First-principles data

am-Ga2O3, O atom (bonded to 2 Ga; 3.90 Å from the defect) at an O vacancy holding one H (charge -1; as H on metal; the missing O was bonded to 3 Ga; nearest metals Ga at 1.7 Å, Ga at 1.8 Å, Ga at 2.5 Å, Ga at 3.0 Å and Ga at 3.7 Å); r2SCAN meta-GGA (remark: such values missed their lab check; a learned potential made the glass; metals trap two of the electrons, and in HSE06 such forms are almost never as stable as charge +1; the sign means little, as η is near 1); NQCC C_Q for ¹⁷O: -5.00 MHz; quadrupolar asymmetry: 0.91
reaction H2O* + F* → HF* + OH* on Mo(110) precovered with 10.7 F per nm², in-plane cell area 1.12 nm²; optB88-vdW//rev-vdW-DF2 (remark: the same calculation in rev-vdW-DF2 missed its lab check on clean surfaces' barriers; an adsorbed state may be short-lived; the layer has a lower arrangement that the search missed; the layer rearranges into a higher form than its reference, and a lower one may exist); reverse activation energy relative to the separately adsorbed products: 0.50 eV